β-Sn STGB with boundary plane (111) and tilt axis [1-10] by r²SCAN (remark: r2SCAN puts another bulk phase lower) => shortest Sn-Sn distance 2.95 Å
Sn-decorated Σ3 (112)[1-10] coherent twin boundary of bcc Mo, substituting for Mo, 8.22 solute atoms per nm² by r²SCAN (remark: the solute changed the boundary's structure) => shortest Sn-Sn distance 2.73 Å, shortest Sn-Mo distance 2.80 Å, Bader charge of the Sn solute -0.18 e, expansion normal to the boundary, relative to the clean one 0.22 Å